DFT results

When karrooite (MgTi2O5) (Cmcm) (+0.8% biaxial strain in the (010) plane) is calculated with HSE06 hybrid DFT, the computed direct gap E_g,dir is 4.491 eV. Experiment gives unstrained MgTi2O5 (pseudobrookite, Cmcm) a band gap of 3.4 eV.